First-principles data

[r2SCAN] Ti2InN MAX phase, (10-10) surface, thickness t = 5.3 Å: density of states within about 0.2 eV of the Fermi level = 0.810 states/eV per atom
[BLYP+D3(BJ)] Al2InGaN4 (space group No. 82): energy of mixing from In3GaN4 and Al3GaN4 in the I-42m structure = 25.69 meV/atom
[PET-OMat-S (machine-learned potential)] BaSrIr2 (space group Pmc21): bulk modulus = 54 GPa
[HISS] Ti3Nb2Ru5 (space group No. 10), (110) surface, thickness t = 8.4 Å: work function = 3.6 eV
[r2SCAN] LaZn2GaGe (space group No. 67), antimony on the germanium site, 1 out of 6: substitution energy = 0.4 eV
[HLE17] Ra2Si (space group No. 225), (111) surface, thickness t = 9.3 Å: calculated smallest direct gap = 0.719 eV
[PBEsol] Zr2Ru3PdSi3 (space group No. 38), neutral silicon vacancy (next to 1 Pd, 6 Ru and 2 Zr), 36-atom supercell: density of states within about 0.4 eV of the Fermi level = 0.559 states/eV per atom
[HSE06] Pb4Cd2Se3Te3 (space group Cm): calculated widest gap near the Fermi level = 0.870 eV, calculated gap between filled and empty levels = 0.870 eV
[PBEsol] Sc5As4S (space group No. 87): formation energy = -1.6 eV per atom
[rVV10] Hf2TiTe6 (space group No. 148): lowest optical phonon at the zone centre (negative if imaginary) = 56.80 cm⁻¹
[PBEsol] Nb2C (space group P-3m1): formation energy = -0.6 eV per atom [lab value: Nb2C (phase not stated): formation enthalpy -195 kJ/mol (298 K)]
[HSE06] Sr2PtH4 (space group No. 139), silver on the platinum site, 1 out of 5: calculated widest gap near the Fermi level = 1.555 eV, calculated gap between filled and empty levels = 0.000 eV
[rVV10] Hf2TiV2Se10 (space group No. 164): lattice constant a = 3.642 Å, lattice constant c = 30.23 Å
[HSE06+D3(BJ)] 1T-TaS2 (space group P-3m1), Se substituting for Ta, 1 in 9 (remark: doubtful: it includes the strain energy of another functional's geometry): substitution energy = 4.4 eV
[vdW-DF2] V2WRh (space group No. 123), (110) surface, thickness t = 6.4 Å: work function = 4.9 eV
[HSE06] Y2FePt3Si4 (space group C222), La substituting for Y, 1 in 6: density of states within about 0.4 eV of the Fermi level = 0.291 states/eV per atom
[r2SCAN] CaSn4Se5 (space group Immm), neutral Se vacancy (site 1 of 3), 30-atom cell: mean outward shift of the defect site's first shell of neighbours = -0.095 Å, largest shift of a host atom = 0.205 Å
[SCAN+rVV10] NbVFe2 (space group P4/mmm) (remark: doubtful): density of states within about 0.4 eV of the Fermi level = 0.805 states/eV per atom, spin polarisation near the Fermi level = 16.03 %, largest spin moment on one atom = 2.165 μB
[HSE06] YZnSn (space group No. 194), bismuth on the tin site, 1 out of 12: density of states within about 0.4 eV of the Fermi level = 0.185 states/eV per atom
[HSE06] La2Pt6PdB (space group No. 166): density of states within about 0.4 eV of the Fermi level = 0.441 states/eV per atom
[LDA] YNi4As2 (space group No. 136), (001) surface, thickness t = 7.5 Å: density of states within about 0.2 eV of the Fermi level = 0.969 states/eV per atom
[WC] In5N2As3 (space group No. 8), sulfur on the nitrogen site, 1 out of 6: density of states within about 0.4 eV of the Fermi level = 0.132 states/eV per atom
[sX-LDA] ZrPbO4 (space group I41/a): calculated smallest direct gap = 2.969 eV
[HSE06] BaRhTeO6 (space group No. 149): net magnetic moment = 0.1 μB per atom